triiron silicide (space group No. 225), Ir<sub>Si</sub>, substituted fraction x = 1/8 / GGA-PBEsol / ΔE<sub>sub</sub> 2.10 eV
rock-salt indium monotelluride, Ge<sub>In</sub>, substituted fraction x = 1/16 / MACE-MPA-0 (machine-learned potential) / ΔE<sub>sub</sub> 0.46 eV
hcp Fe (space group P63/mmc), Ge substituting for Fe, 1 in 36 / MACE-MPA-0 (machine-learned potential) / ΔE<sub>sub</sub> 0.20 eV
PtRh<sub>2</sub>Mg<sub>6</sub> (space group No. 164), Ni<sub>Rh</sub>, substituted fraction x = 1/8 / GGA-PBEsol / ΔE<sub>sub</sub> 1.01 eV
WMoSe2Te2 (space group P-3m1), Sb substituting for W, 1 in 6 / r²SCAN+rVV10 / ΔE<sub>sub</sub> 3.25 eV
Sn<sub>2</sub>RhLa (space group No. 166), Co<sub>Rh</sub>, substituted fraction x = 1/8 / r²SCAN+rVV10 / ΔE<sub>sub</sub> 1.55 eV
La3RhAg2In3 (space group P31m), Zn substituting for In, 1 in 9 / WC (remark: doubtful: it includes the strain energy of another functional's geometry) / ΔE<sub>sub</sub> 0.63 eV
AgY<sub>5</sub> (space group No. 123), Zr<sub>Y</sub> (site 1 of 3), substituted fraction x = 1/20 / HSE06 / ΔE<sub>sub</sub> 0.27 eV
germanium phosphide, O<sub>P</sub> in a sheet, substituted fraction x = 1/18 / GGA-PBEsol / ΔE<sub>sub</sub> -1.20 eV
gallium(I) tetrachloroaluminate (space group No. 14), O<sub>Cl</sub> (site 2 of 4), substituted fraction x = 1/16 / r²SCAN+rVV10 / ΔE<sub>sub</sub> -0.23 eV
Zn<sub>2</sub>Hg<sub>2</sub>SeTe<sub>3</sub> (space group No. 6), I<sub>Se</sub> (site 1 of 2), substituted fraction x = 1/4 / PET-MAD-S 1.6+D3(BJ) (machine-learned potential) / ΔE<sub>sub</sub> 0.00 eV
ZnCd<sub>3</sub>Se<sub>3</sub>Te (space group No. 6), Hg<sub>Zn</sub>, substituted fraction x = 1/4 / r²SCAN+D3(BJ)+SOC (remark: doubtful: it includes the strain energy of another functional's geometry) / ΔE<sub>sub</sub> 0.96 eV